compound & space group & method & mean atomic volume [Å^3/atom] \\
\hline
Ag$_{2}$TiWO$_{6}$ & R3 & GGA-PBEsol & 11.4 \\